First-principles data

clean Ru(0001), reaction C6H17N2Si* + NH3 → SiMe2(NMe2)2 + NH2* at a full inhibitor layer of bis(dimethylamino)dimethylsilane (bound by SiMe2(NMe2)2 → SiC6H17N2* + ½ H2; 1.9 per nm²), in-plane cell area 1.57 nm², pressure of the gas 10 Pa | transition-state theory on rev-vdW-DF2//r²SCAN+rVV10 (remark: r2SCAN+rVV10 missed its lab check on layers' densities and losses; the reference surface relaxed to a lower form) | Arrhenius activation energy for reaction from the adsorbed state (250 °C) 0.94 eV | log10 of the rate constant from the adsorbed state in s⁻¹ at 250 °C 4.0 | base-10 logarithm of the reverse rate coefficient in s⁻¹ at 250 °C 4.7 | log10 of the reactive sticking probability at 250 °C -9.4
bare W(110), reaction Hf(NMe2)4 → C8H23HfN4* + H* (by C-H scission; Hf(NMe2)4 = tetrakis(dimethylamido)hafnium) at a full inhibitor layer of trimethylamine (bound by NMe3 → C3H8N* + ½ H2; 3.4 per nm²), 1.48 nm² cell, gas at 10 Pa | transition-state theory on rev-vdW-DF2//r²SCAN+rVV10 (remark: not checked against measurements; an unconfirmed saddle; the inhibitors move aside, over an unknown barrier; with estimated vibrations) | Arrhenius activation energy for reaction from the adsorbed state (250 °C) 0.88 eV | log10 of the rate constant from the adsorbed state in s⁻¹ at 250 °C 0.0 | base-10 logarithm of the reverse rate coefficient in s⁻¹ at 250 °C 12.3 | log10 of the reactive sticking probability at 250 °C -14.4
bare TiN(100), reaction [C4H4N]* + Ru(tmm)(CO)3 → [C4H4N]Ru(tmm)(CO)2* + CO (Ru(tmm)(CO)3 = tricarbonyl(trimethylenemethane)ruthenium) at a full inhibitor layer of pyrrole (bound by pyrrole → C4H4N* + ½ H2; 3.9 per nm²), less one molecule per cell,, 1.78 nm² cell, gas at 10 Pa | transition-state theory on rev-vdW-DF2//r²SCAN+rVV10 (remark: not checked against measurements; an unconfirmed saddle; with estimated vibrations) | Arrhenius activation energy for reaction from the adsorbed state (250 °C) 1.73 eV | log10 of the rate constant from the adsorbed state in s⁻¹ at 250 °C -3.6 | base-10 logarithm of the reverse rate coefficient in s⁻¹ at 250 °C 11.0 | log10 of the reactive sticking probability at 250 °C -13.0
amorphous Si3N4 film surface with NH2 and NH site densities of 4.3 and 4.3 nm⁻², respectively, reaction N-H* + Hf(MeCp)2Me(OMe) → N-Hf(MeCp)2(OMe)* + CH4 (Hf(MeCp)2Me(OMe) = methoxo(methyl)bis(methylcyclopentadienyl)hafnium) at a full inhibitor layer of acetic acid (bound by AcOH + NH2* → C2H3O2* + NH3; 4.3 per nm²), less one molecule per cell,, in-plane cell area 1.16 nm², pressure of the gas 10 Pa | transition-state theory on HSE06-D3(BJ)//r²SCAN+rVV10 (remark: not checked against measurements; a spectator ligand has slipped on or left its metal; its edge-sharing tetrahedra may be unusually reactive; one patch of a glass that a learned potential made; the slab has a lower form; with estimated vibrations) | Arrhenius activation energy for reaction from the adsorbed state (250 °C) 2.14 eV | log10 of the rate constant from the adsorbed state in s⁻¹ at 250 °C -10.4 | base-10 logarithm of the reverse rate coefficient in s⁻¹ at 250 °C -7.7 | log10 of the reactive sticking probability at 250 °C -19.6
AlN(0001) slab in which three of every four top aluminum atoms carry NH2 and the fourth carries NH3, reaction N-H* + MoOF4 → N-MoOF3* + HF, in-plane cell area 1.00 nm², pressure of the gas 10 Pa | transition-state theory on ωB97M-V//r²SCAN+rVV10 (remark: r2SCAN+rVV10 missed its lab check on sticking probabilities; an unconfirmed saddle; includes a surface proton's move; other bonds change too; the polar slab has an unscreened field; the saddle may be that of another motion; with estimated vibrations) | Arrhenius activation energy for reaction from the adsorbed state (250 °C) 0.87 eV | log10 of the rate constant from the adsorbed state in s⁻¹ at 250 °C 6.2
Cu2O(100) with a bridging OH density of 5.6 nm⁻², as a model of the native oxide on Cu, reaction O-H* + Hf(NMe2)4 → O-Hf(NMe2)3* + HNMe2 (Hf(NMe2)4 = tetrakis(dimethylamido)hafnium) at a full inhibitor layer of 3-hexyne (bound by hexyne + H* → C6H11*; 2.8 per nm²), in-plane cell area 1.43 nm², pressure of the gas 10 Pa | transition-state theory on HSE06-D3(BJ)//r²SCAN+rVV10 (remark: not checked against measurements; with estimated vibrations) | Arrhenius activation energy for reaction from the adsorbed state (250 °C) 2.17 eV | log10 of the rate constant from the adsorbed state in s⁻¹ at 250 °C -11.0 | base-10 logarithm of the reverse rate coefficient in s⁻¹ at 250 °C 11.7 | log10 of the reactive sticking probability at 250 °C -25.4
OH-terminated amorphous SiO2 (4.1 OH nm⁻²), reaction O-H* + HfCp2Cl2 → O-Hf(C5H5)2Cl* + HCl (HfCp2Cl2 = dichlorobis(cyclopentadienyl)hafnium) at a full inhibitor layer of (dimethylamino)trimethylsilane (bound by SiMe3(NMe2) + H* → SiC3H9* + C2H7N; 2.8 per nm²), less one molecule per cell,, in-plane cell area 1.45 nm², pressure of the gas 10 Pa | transition-state theory on optB88-vdW//r²SCAN+rVV10 (remark: not checked against measurements; one patch of a glass that a learned potential made; the slab has a lower form; with estimated vibrations) | Arrhenius activation energy for reaction from the adsorbed state (250 °C) 1.41 eV | log10 of the rate constant from the adsorbed state in s⁻¹ at 250 °C -1.8 | base-10 logarithm of the reverse rate coefficient in s⁻¹ at 250 °C 11.9 | −k_B d ln k_des/d(1/T) of the gaseous product at 250 °C 0.34 eV | base-10 logarithm of the product desorption rate constant in s⁻¹ at 250 °C 12.3 | log10 of the reactive sticking probability at 250 °C -10.0
clean Cu(111), reaction Hf(NO3)4 → HfN4O12* (with its ring open) at a full inhibitor layer of acetic acid (bound by AcOH → C2H3O2* + ½ H2; 6.7 per nm²), less one molecule per cell,, in-plane cell area 1.48 nm², pressure of the gas 10 Pa | transition-state theory on rev-vdW-DF2//r²SCAN+rVV10 (remark: not checked against measurements; the inhibitors move aside, over an unknown barrier; the top may be a constrained point on the way into the layer; with estimated vibrations) | Arrhenius activation energy for reaction from the adsorbed state (250 °C) 0.67 eV | log10 of the rate constant from the adsorbed state in s⁻¹ at 250 °C 6.6 | base-10 logarithm of the reverse rate coefficient in s⁻¹ at 250 °C 0.2 | log10 of the reactive sticking probability at 250 °C -6.6
hydroxylated monoclinic ZrO2 (-111) surface with a bridging OH density of 4.5 nm⁻², reaction O-H* + Ru(tmm)(CO)3 → O-Ru(CO)3(tmm·H)* (Ru(tmm)(CO)3 = tricarbonyl(trimethylenemethane)ruthenium) at a full inhibitor layer of acetylacetone (enol) (bound by Hacac + OH* → C5H7O2* + H2O; 3.0 per nm²), less one molecule per cell,, in-plane cell area 1.33 nm², pressure of the gas 10 Pa | transition-state theory on HSE06-D3(BJ)//r²SCAN+rVV10 (remark: not checked against measurements; the reference layer relaxed to a lower form; with estimated vibrations) | Arrhenius activation energy for reaction from the adsorbed state (250 °C) 1.69 eV | log10 of the rate constant from the adsorbed state in s⁻¹ at 250 °C -3.0 | base-10 logarithm of the reverse rate coefficient in s⁻¹ at 250 °C 5.2 | log10 of the gross forward rate per site in s⁻¹ at 250 °C, not corrected for the reverse reaction -11.1
OH/H-terminated Si(100)-(2×1) (one of each per dimer, all OH on the same side of the dimer row), reaction O-H* + HfCl4 → O-HfCl3* + HCl, in-plane cell area 1.18 nm², pressure of the gas 10 Pa | transition-state theory on HSE06-D3(BJ)//r²SCAN+rVV10 (remark: r2SCAN+rVV10 missed its lab check on sticking probabilities) | Arrhenius activation energy for reaction from the adsorbed state (250 °C) 0.62 eV | log10 of the rate constant from the adsorbed state in s⁻¹ at 250 °C 6.5 | base-10 logarithm of the reverse rate coefficient in s⁻¹ at 250 °C 11.3 | log10 of the reactive sticking probability at 250 °C 0.0
OH-terminated amorphous TiO2 (4.1 OH nm⁻²), reaction O-H* + Ru(tmm)(CO)3 → O-Ru(CO)3(tmm·H)* (Ru(tmm)(CO)3 = tricarbonyl(trimethylenemethane)ruthenium) at a full inhibitor layer of 3-hexyne (bound by hexyne + H* → C6H11*; 2.7 per nm²), in-plane cell area 1.46 nm², pressure of the gas 10 Pa | transition-state theory on optB88-vdW//r²SCAN+rVV10 (remark: not checked against measurements; one patch of a glass that a learned potential made; with estimated vibrations) | Arrhenius activation energy for reaction from the adsorbed state (250 °C) 1.94 eV | log10 of the rate constant from the adsorbed state in s⁻¹ at 250 °C -5.9 | base-10 logarithm of the reverse rate coefficient in s⁻¹ at 250 °C 3.7 | log10 of the gross forward rate per site in s⁻¹ at 250 °C, not corrected for the reverse reaction -14.1
OH-terminated amorphous Al2O3 (7.2 OH nm⁻²), reaction O-[C3H9Si]* + Mo(NMe2)4 → O-Mo(NMe2)3* + [C3H9Si]NMe2 (Mo(NMe2)4 = tetrakis(dimethylamido)molybdenum) at a full inhibitor layer of (dimethylamino)trimethylsilane (bound by SiMe3(NMe2) + H* → SiC3H9* + C2H7N; 2.7 per nm²), in-plane cell area 1.11 nm², pressure of the gas 10 Pa | transition-state theory on optB88-vdW//r²SCAN+rVV10 (remark: not checked against measurements; one patch of a glass that a learned potential made; the slab has a lower form; with estimated vibrations) | Arrhenius activation energy for reaction from the adsorbed state (250 °C) 2.35 eV | log10 of the rate constant from the adsorbed state in s⁻¹ at 250 °C -13.2 | base-10 logarithm of the reverse rate coefficient in s⁻¹ at 250 °C 9.5 | log10 of the reactive sticking probability at 250 °C -23.9